Computed values

Bi1 F1 O1 (Pnma, No. 62)
functional: r2SCAN+rVV10
net magnetization: 0.0 μ_B/atom